When the process BBr3(CO)(g) + e⁻ → BBr2(CO)(g) + Br⁺(g) + 2e⁻ is calculated with r2SCAN-D4//ωB97X-D3(BJ) (remark: not checked against measurements), the E_th (thermochemical, 0 K) is 14.41 eV.
We ran transition-state theory on rev-vdW-DF2//r2SCAN+rVV10 on the reaction OH* + CF3C2H4SH → C3H4F3S* + H2O on a-HfO2 with an OH site density of 6.7 sites/nm² (surface cell area 1.19 nm², p = 10 Pa) (remark: this method missed its lab check on sticking probabilities; one patch of a glass that a learned potential made; with estimated vibrations) and found that its decadic logarithm of the rate coefficient in s⁻¹ for reaction out of the adsorbed state at 250 °C is 12.7.
When the reaction HMe-amd* → Me-amd* + H* on Al-terminated RuAl(100) (HMe-amd: N,N'-dimethylacetamidine, Me-amd: N,N'-dimethylacetamidinate) is calculated with r2SCAN+rVV10//rev-vdW-DF2 (remark: the same calculation in rev-vdW-DF2 missed its lab check), the barrier height from the adsorbed reactant to the transition state is 0.79 eV and the E_a,app (from the gas-phase reactant) is -1.14 eV.
When an O vacancy near the interface of SiO2 on Si(110) (2.6 Å into the amorphous SiO2 from interface 2, at a site bonded to 2 Si, Fermi level at the VBM of Si, against O2 molecules) is calculated with HISS (remark: one site in one model; probably a metastable form; not checked against measurements), the formation energy, charge state +2 is 5.96 eV and the formation energy, charge state +1 is 6.85 eV.